orthorhombic GePt5Sc2 (Pbam, No. 55), Zr_Sc center, on 1 of 8 sublattice sites | hybrid DFT (HSE06) (remark: doubtful: the cells may differ in a second way, such as a distortion that only some of them made, so their differences needn't come from the stated change) | density of states within about 0.4 eV of the Fermi level 0.436 states/eV per atom
tetragonal GaMg6Sn (P4/mmm, No. 123), C_i[0] center, 32-atom host supercell | hybrid DFT (HSE06) | density of states within about 0.4 eV of the Fermi level 0.318 states/eV per atom
tetragonal La3N6Ti2 (I4/mmm, No. 139) | DFT (r2SCAN) | density of states within about 0.4 eV of the Fermi level 0.301 states/eV per atom
tetragonal AgPRuSr (P4/nmm, No. 129), V_Sr[0] center, 32-atom host supercell | DFT (r2SCAN) | density of states within about 0.4 eV of the Fermi level 0.359 states/eV per atom
CrMn2AuN (P2), Ag substituting for Au, 1 in 6 | vdW-DF-cx | density of states within about 0.4 eV of the Fermi level 0.833 states/eV per atom | net spin moment of the cell 0.045 μB | largest spin moment on one atom 2.905 μB
CaHf4S8 (R-3m), Ti substituting for Hf (site 1 of 2), 1 in 8 | r²SCAN+rVV10 | density of states within about 0.4 eV of the Fermi level 0.337 states/eV per atom
trigonal HfSeTe (P3m1, No. 156), Bi_Se center (site 1 of 4), on 1 of 16 sublattice sites | HSE06+D3(BJ) | density of states within about 0.4 eV of the Fermi level 0.155 states/eV per atom
CsCl-type cobalt monosilicide, In_Co center, 12.5% In substitution | DFT (r2SCAN) | density of states within about 0.4 eV of the Fermi level 0.550 states/eV per atom | spin polarisation near the Fermi level -45.20 % | largest spin moment on one atom 0.534 μB
TiNbSi2As2 (P4mm), V substituting for Ti, 1 in 4 | HSE12s | density of states within about 0.4 eV of the Fermi level 0.230 states/eV per atom
tetragonal NbRh2Zn (I4/mmm, No. 139), Nb_Zn[0] center, 32-atom host supercell | hybrid DFT (HSE06) | density of states within about 0.4 eV of the Fermi level 0.308 states/eV per atom
rhombohedral C2CrTaV (R3m, No. 160), N_C center (next to 3 Ta and 3 V), on 1 of 14 sublattice sites | MS0 | density of states within about 0.4 eV of the Fermi level 0.673 states/eV per atom
monoclinic FeSi2Zr2 (C2/m, No. 12), C_i[0] center, 30-atom host supercell | DFT (LDA) | density of states within about 0.4 eV of the Fermi level 0.615 states/eV per atom